First-principles data

| formula | system | method | remark | result |
|---|---|---|---|---|
| gaseous Mo(allyl)(CO)⁻ | triplet, anion of: (allyl)(carbonyl)molybdenum | PBE0-D3(BJ)//ωB97X-D3(BJ) | the singlet is spin-contaminated, so the true gap is probably about twice this; a ground state's spin is unsure | electronic energy of the singlet relative to the triplet 0.08 eV |
| non-crystalline In-Zn oxide of metal composition In:Zn = 5:1 | In atom (neighbours O at 2.05, 2.23, 2.27 and 2.30 Å; nearest metal In at 3.10 Å; 1.74 Å from the defect) with the most spin in its sphere at an O vacancy (charge +1; the missing O was bonded to 3 In and 1 Zn; nearest metals In at 1.7 Å, Zn at 2.4 Å, In at 2.7 Å, In at 2.9 Å and In at 2.9 Å) | r²SCAN | a learned potential made the glass; it may ionize in a larger cell; this form is never the stable one in HSE06 | net s spin on the atom (in its PAW sphere) 0.123 electrons; net p spin on the atom (in its PAW sphere) 0.049 electrons; net d spin on the atom (in its PAW sphere) 0.000 electrons |
| glassy InGaZnO4 | O atom (neighbours Ga at 2.00 Å (which has 4 O), Zn at 2.08 Å (4 O), In at 2.09 Å (4 O), Zn at 2.14 Å (4 O); 3.72 Å from the defect) at interstitial H (charge -1; as H on metal; nearest metals Zn at 1.6 Å, Ga at 1.9 Å, Zn at 2.7 Å, Zn at 3.0 Å and Zn at 3.6 Å) | HSE06 ΔSCF on r2SCAN geometries | not checked against measurements; a learned potential made the glass; usually not the lowest form at this charge; without the cell's charged background, about 0.2 eV higher per unit of positive charge | core-level O 1s binding-energy shift (relative to its element's mean in the defect-free film) 0.39 eV |
| amorphous HfO2 between Ti3AlC(001) electrodes | Al atom (bonded to 1 O at 1.83 Å and 6 Ti at 2.71 to 3.16 Å; in the electrode's outer plane) in a stack | LAK ΔSCF on r2SCAN geometries | atoms' shifts narrowly missed their lab check; one small model of the interface; the stack's own moments are left out; the frozen core made Al's shifts 12% off in test molecules | core-level Al 2p binding-energy shift (relative to the mean line inside the electrode) 0.49 eV |
| polar orthorhombic Hf0.5Zr0.5O2(111) thin film (space group Pca2_1) with nickel (111) top and bottom electrodes shorted together | 6 cation planes thick, ordered alloy, fcc Ni strained to fit the film, abrupt single-domain model, polarization counted from cubic fluorite, at the interface that the polarization points toward | r2SCAN+rVV10 | not checked against measurements | areal density of contacts from the film's Zr to the electrode's Ni 17.7 per nm²; shortest length of contacts from the film's Zr to the electrode's Ni 2.88 Å; mean length of contacts from the film's Zr to the electrode's Ni 3.09 Å |
| Cu(111) (clean surface) | reaction Ru(dmbd)(CO)3 → Ru(dmbd)(CO)2* + CO* (Ru(dmbd)(CO)3 = tricarbonyl(2,3-dimethylbutadiene)ruthenium) at a full inhibitor layer of 3-hexyne (bound by hexyne → C6H9* + ½ H2; 2.7 per nm²), less one molecule per cell,, 1.48 nm² of surface per supercell | r2SCAN+rVV10 | not checked against measurements; the inhibitors move aside, over an unknown barrier | reaction energy (from the separated reactants to the adsorbed products) -0.91 eV |
| gaseous trifluoroacetic acid (CF3COOH) | C atom (bonded to 2 O and C), free molecule | PBEsol ΔSCF on r2SCAN+rVV10 geometries | - | core-level C 1s binding energy (from the vacuum level, calibrated to one measured line) 296.24 eV; core-level C 1s binding-energy shift (relative to C bonded to 4 H in gaseous CH4) 5.40 eV |
| CH3* → CH2* + H* on CH3-precovered Rh(111) (7.9 CH3/nm²) | slab area 1.01 × 10⁻¹⁴ cm² per cell | optB88-vdW//rev-vdW-DF2 | the same calculation in rev-vdW-DF2 missed its lab check on clean surfaces' barriers; the layer rearranges into a higher form than its reference, and a lower one may exist; the search may have missed a lower arrangement of the layer | activation barrier from the adsorbed reactant 0.53 eV; reverse activation barrier from the separately adsorbed products 0.25 eV; energy of the transition state less that on the clean surface, both relative to the gas 0.75 eV |
| amorphous In-Ga-Zn-O (In:Ga:Zn = 1:3:2) | O atom (neighbours Ga at 1.83 Å (which has 4 O), Ga at 1.88 Å (4 O), Zn at 2.02 Å (4 O)), quenched sample no. 5, free of defects | r²SCAN | not checked against measurements; a learned potential made the glass | initial-state O 1s binding-energy shift (relative to its element's mean in the defect-free film) -0.26 eV |
| gas-phase dissociation IrCp(thf)⁺ → IrCp⁺ + THF | thf: tetrahydrofuran | ωB97M-V//ωB97X-D3(BJ) | not checked against measurements | dissociation energy at 0 K 2.31 eV |
| amorphous In-Ga-Zn-O (In:Ga:Zn = 1:3:6) | O atom (bonded to 2 Ga and 1 Zn; 3.71 Å from the defect) at an O vacancy holding two H (charge +2; as one H on metal and a hydroxyl; the missing O was bonded to 1 Ga and 3 Zn; nearest metals Ga at 1.7 Å, Zn at 2.0 Å, Zn at 2.1 Å, Zn at 2.4 Å and Ga at 3.3 Å) | LAK on r2SCAN geometries | such values missed their lab check; a learned potential made the glass; includes a lasting rearrangement of the glass | quadrupole coupling C_Q of ¹⁷O 4.05 MHz |
| amorphous In-Ga-Zn oxide (In:Ga:Zn = 10:1:1) | O atom (of a hydroxyl; neighbours Ga at 2.00 Å (which has 6 O), In at 2.17 Å (4 O); H at 0.970 Å; 0.97 Å from the defect) at interstitial H (charge -1; as a hydroxyl; nearest metals In at 2.6 Å, Ga at 2.6 Å, Ga at 2.8 Å, In at 2.8 Å and In at 3.1 Å) | LAK ΔSCF on r2SCAN geometries | a learned potential made the glass; it may ionize in a larger cell; metals trap two of the electrons, and in HSE06 such forms are almost never as stable as charge +1; includes a lasting rearrangement of the glass; without the cell's charged background, about 0.2 eV higher per unit of positive charge | core-level O 1s binding-energy shift (relative to its element's mean in the defect-free film) 1.93 eV |
| CCF2/Ir(111) | - | RPBE//rev-vdW-DF2 | the same calculation in rev-vdW-DF2 missed its lab check | formation energy (against CH4(g), HF(g) and H2(g)) 4.00 eV |
| surface reaction CHC(O)CHCC(C)CC(ads) + O(ads) → CCC(C)CCHC(C)O(ads) + OH(ads) on Ru(10-11) | - | rev-vdW-DF2 | not checked against measurements | reaction energy (each species adsorbed separately) 0.40 eV |
| reaction SnCl3(g) → SnCl2(g) + Cl(g) | - | CCSD(T)//ωB97X-D3(BJ) | not checked against measurements | bond dissociation energy at 0 K 1.77 eV |
| reaction TaH3Cp2* → TaH3(Cp)* + (Cp)* on Si-terminated TaSi2(10-12) | - | harmonic transition-state theory on optB88-vdW//rev-vdW-DF2 | the same calculation in rev-vdW-DF2 missed its lab check on barriers; it probably has a faster way to split; DFT didn't follow the whole path | log10 of the forward rate constant in s⁻¹ (200 °C) 4.0; log10 of the forward rate constant in s⁻¹ (300 °C) 5.6; log10 of the forward rate constant in s⁻¹ (400 °C) 6.7; log10 of the reaction probability per collision from the gas (300 °C) -0.3 |
| hydrogenated a-SiCN containing 21 atom % H (Si46N32C26H28 supercell) | one H2O molecule, transition state at the bottleneck of one cell, ring of 11 Si, 5 C and 6 N atoms, centered 1.71 Å from the nearest atom of the unperturbed glass, shortest contact H–H 1.60 Å | r2SCAN+rVV10 | the glass is a bond-switching model; for the intact gas, which may also react with the glass | Bader charge of the molecule -0.07 e; longest bond length in the molecule 0.983 Å; largest displacement of an atom of the glass 0.42 Å; strain energy of the glass 0.21 eV |
| gas-phase dissociative ionization e⁻ + SnCpMe3 → SnMe3 + Cp⁺ + 2 e⁻ | - | PBE0-D3(BJ)//ωB97X-D3(BJ) | not checked against measurements | thermochemical threshold energy at 0 K 10.64 eV |
| clean TiN(100) surface | reaction [C4H9S]* + SiH2I2 → I* + [C4H9S]SiH2I* at a full inhibitor layer of butanethiol (bound by BuSH → C4H9S* + ½ H2; 5.6 per nm²), less one molecule per cell,, A = 1.78 nm², P = 10 Pa | transition-state theory on optB88-vdW//r2SCAN+rVV10 | not checked against measurements; other bonds change too; the reference layer relaxed to a lower form; with estimated vibrations | log10 of the rate constant of the reaction from the adsorbed state in s⁻¹ (400 °C) 3.1 |
| hydroxylated m-HfO2(-111) with terminal and bridging OH coverages of 2.3 and 2.3 nm⁻² | surface O atom (bonded to H and Hf, and to Si of the adsorbate; donating an H bond to O; 0.4 Å above the adsorbate-free surface's top heavy atom) beside reacted SiMe3(OMe) (split into C3H9Si (on O) and CH3O (on Hf)), adsorbed at a surface density of 0.76 × 10¹⁴ per cm² | r2SCAN ΔSCF on r2SCAN+rVV10 geometries | its lab check passed, but had no case like this; other products may be lower | core-level O 1s binding energy (from the vacuum level of the adsorbate-free surface, calibrated to one measured line) 537.49 eV; core-level O 1s binding-energy shift (relative to the substrate's own line) 2.28 eV; initial-state part of the O 1s shift (relative to the substrate's own line) 0.96 eV; final-state (screening) part of the O 1s shift (relative to the substrate's own line) 1.32 eV |
| single Nb atom on suspended single-layer 1T-PtS2 with one V_S in the top face | - | r2SCAN+rVV10 | this method missed its lab check; a lower state that displaces an atom of the sheet isn't counted | binding energy (at its deepest site, against the free atom, positive if bound) 6.54 eV; energy relative to bulk Nb (at its deepest site) 0.22 eV |
| an isolated pair of neutral P and Bi atoms | lowest electronic state found, relative to the separate atoms | scalar-relativistic CCSD(T) | not checked against measurements; lacks spin-orbit coupling, which matters here | interaction energy (1.6 Å apart) 10.90 eV; interaction energy (1.8 Å apart) 2.042 eV; interaction energy (2 Å apart) -1.721 eV; interaction energy (2.2 Å apart) -2.937 eV |
| amorphous In-Ga-Zn-O (In:Ga:Zn = 2:2:1) | O atom (of a hydroxyl; neighbours Ga at 1.86 Å (which has 4 O), In at 2.31 Å (6 O), Zn at 2.39 Å (5 O); H at 0.973 Å; 0.97 Å from the defect) at interstitial H (charge +1; as a hydroxyl; nearest metals Ga at 2.4 Å, In at 2.5 Å, Zn at 2.8 Å, Ga at 2.9 Å and In at 3.4 Å) | r²SCAN | not checked against measurements; a learned potential made the glass; without the cell's charged background, about 0.2 eV higher per unit of positive charge; with the core hole its sign may differ | initial-state O 1s binding-energy shift (relative to its element's mean in the defect-free film) 1.07 eV; initial-state O 1s binding-energy shift (relative to the same atom without the defect) 1.86 eV |
| amorphous Ga-Zn oxide (Ga:Zn = 2:1) | O atom (bonded to 3 Ga and 1 Zn; to 2 Ga and 1 Zn without the defect; 3.06 Å from the defect) at an O vacancy holding one H (charge -1; as H on metal; the missing O was bonded to 2 Ga and 2 Zn; nearest metals Ga at 1.1 Å, Ga at 1.7 Å, Zn at 2.5 Å, Ga at 3.2 Å and Zn at 3.4 Å) | HSE06 on r2SCAN geometries | such values missed their lab check; a learned potential made the glass; metals trap two of the electrons, and in HSE06 such forms are almost never as stable as charge +1; includes a lasting rearrangement of the glass | quadrupole coupling C_Q of ¹⁷O -2.61 MHz |
| low quartz (silicon(IV) oxide) | point defect Ir(Si), minimum-energy configuration at every charge state | HSE | the supercell may bias an open shell's anisotropy; not checked against measurements | transition level above the valence band top at a hydrostatic volume change of -1.5% (+1/0) 2.219 eV; transition level above the valence band top at a hydrostatic volume change of +1.5% (+1/0) 2.013 eV; transition level above the valence band top at -2% biaxial strain in the (001) plane (+1/0) 2.354 eV; transition level above the valence band top at +2% biaxial strain in the (001) plane (+1/0) 1.918 eV; transition level above the valence band top at -1% strain under uniaxial stress along [100] in the most favourable orientation (+1/0) 2.155 eV; transition level above the valence band top at +1% strain under uniaxial stress along [100] in the most favourable orientation (+1/0) 2.039 eV |
| β-Si3N4(0001) with 6.0 F and 6.0 NH per nm², after replacing 2.7 N per nm² by 3 F each | 1.50 nm² cell | HSE06//r2SCAN+rVV10 | a rebuilt layer, which a real surface needn't reach; this coverage is unstable against its neighbours, or a lower structure was missed | shift of the vacuum level from the unmodified surface (against the potential deep in the slab) 0.77 eV |
| aqueous-phase scission of the hafnium–oxygen bond in Hf(OH)3-OHf(OH)3 (a molecular model for HfO2) by the HF2⁻ ion | 1 further explicit water, etchant at 1 mol/L, a path on which the metal first binds the new group | r2SCAN-D4/SMD//B3LYP-D4 | this method missed its lab check; includes the metal's uptake of water; the metal may hold too few waters; with so few waters the separated reactants lie too high, so the etchant seems too reactive; forms with a further bridge, which can be much lower, were left out | Gibbs energy of the reactant complex relative to the separated reactants (25 °C) -18.1 kJ/mol; Gibbs energy of the first intermediate relative to the separated reactants (with the bond whole and a new group other than water on the metal, 25 °C) -78.0 kJ/mol; Gibbs energy of the second transition state relative to the separated reactants (Hf-F forms, 25 °C) -55.7 kJ/mol; Gibbs energy of the second intermediate relative to the separated reactants (with the bond whole and a new group other than water on the metal, 25 °C) -132.8 kJ/mol; Gibbs energy of the third transition state relative to the separated reactants (H transfer, 25 °C) -85.9 kJ/mol; Gibbs energy of the third intermediate relative to the separated reactants (with the bond whole and a new group other than water on the metal, 25 °C) -137.9 kJ/mol |
| fluorinated α-Al2O3(1-102), with 8.2 terminal F and 8.2 bridging F per nm² | etch step *AlF3 + HF(g) → *AlF3-F + H (on 1 O) (HF splitting its H-F bond), 1.22 nm² cell | r2SCAN+rVV10 | not checked against measurements; a higher saddle may lie on the way; a lower path may exist; a surface atom is also pulled from its site; other bonds change too; the product isn't quite the equation's; the saddle covers only a later part of the step; the saddle covers only part of the step; the surface is metastable, as it has a lower form | reverse barrier 2.65 eV |
| gas-phase reaction W(C2H4)(CO)5 → W(CO)5 + C2H4 | - | PBE0-D3(BJ) | - | W-C distance to the leaving ligand in the reactant 2.394 Å; total Wiberg-Mayer bond order to the leaving ligand 0.67; Bader charge on the leaving ligand in the reactant -0.11 e; electronic dissociation energy to unrelaxed fragments 187 kJ/mol |
| W(110) (clean surface) | reaction BuPO3H2 → O2P(OH)Bu* + H* (by O-H scission; BuPO3H2 = butylphosphonic acid), 1.13 nm² of surface per supercell | optB88-vdW//r2SCAN+rVV10 | r2SCAN+rVV10 missed its lab check on barriers | activation barrier (from the adsorbed state) 0.15 eV; transition-state energy (relative to the separated reactants) -1.69 eV |
| Si(100)-(2×1), with one H on each dimer atom | reaction Si-H* + SiHCl3 → Si-SiHCl2* + HCl (ligand exchange on a hydrogen-ended surface), 1.18 nm² cell | HSE06-D3(BJ)//r2SCAN+rVV10 | not checked against measurements | adsorption energy before reaction (negative if bound) -0.42 eV; reaction energy (from the separated reactants to the separated products) 0.33 eV; reaction energy (from the separated reactants to the adsorbed products, before desorption) 0.15 eV; desorption energy of the gaseous product 0.18 eV |
| Pd single atom + 21.8° 5/7 tilt GB (N-N bonds) in free-standing h-BN monolayer | - | r2SCAN+rVV10 | this method missed its lab check | binding energy (at its deepest site, against the free atom, positive if bound) 1.39 eV; energy relative to the free atom (at the transition state for passing through) 1.72 eV; energy relative to bulk Pd (at its deepest site) 3.05 eV; energy relative to bulk Pd (at the transition state for passing through) 6.16 eV; energy relative to an adatom on the pristine sheet (at its deepest site) -0.09 eV; energy relative to an adatom on the pristine sheet (at the transition state for passing through) 3.01 eV |